In2Ga3As2Sb3 (R3m), +1.6% biaxial strain in the (0001) plane, other dimensions held | r2SCAN | strain-induced change in total energy: 5.578 meV per atom | mean biaxial stress (tension positive): 1.936 GPa